DFT results

- reaction Rh(acac)(cod)* → Rh(CH3C(O)CHC(CH2)O)(cod)* + H* on Rh(111) precovered with 5.7 CO per nm², 1.57 nm² cell, acac: acetylacetonate, cod: 1,5-cyclooctadiene: optB88-vdW//rev-vdW-DF2 (remark: the same calculation in rev-vdW-DF2 missed its lab check on clean surfaces' barriers) activation barrier from the adsorbed reactant 0.60 eV, energy of the transition state less that on the clean surface, both relative to the gas -0.33 eV
- wurtzite AlN, carbon-for-nitrogen substitution adjacent to an aluminum vacancy defect, net spin 1 μB at charge +1 and 0 μB at charge 0, in a metastable form at charge +1: hybrid DFT (HSE06) (remark: it has rearranged away from the named sites; one charge is never the lowest (negative U); the same atoms are lower as another defect; such values missed their lab check) emission width at 0 K (electron capture at charge +1) 0.57 eV, emission width at 0 K (hole capture at charge 0) 0.47 eV